Computed values

With r2SCAN+rVV10, we obtain for the reaction Si-Si + H2O → Si-OH + H-Si of one molecule with one Si-Si bond in amorphous SiOₓ with x = 1.5 (modelled as Si44O66) (lowest found in a search over such bonds) (remark: this method missed its lab check on reaction energies; the glass is a bond-switching model) an E(product) − E(empty glass) − E(free molecule) of -1.50 eV.
With r2SCAN-D4//ωB97X-D3(BJ), we obtain for the vapor-phase elimination of atomic H from HCNH to give HNC (parent molecule: iminomethyl radical) (remark: not checked against measurements) a bond strength (BDE, 0 K) of 1.63 eV.
Calculations on the reaction cyclo[C(CHC)CCHCHCH]* → cyclo[C(CHC)CCCHCH]* + H* on Ru(0001) with r2SCAN+rVV10//rev-vdW-DF2 (remark: the same calculation in rev-vdW-DF2 missed its lab check) yield an activation energy from the adsorbed reactant of 0.57 eV.
Calculations on Ru-doped Ta(110) (one substitutional dopant, site 4.6 Å below the surface) with rev-vdW-DF2 (remark: this method missed its lab check on pure metals) yield a formation energy of substitutional Ru on the Ta site (referenced to the elemental solids) of -1.17 eV.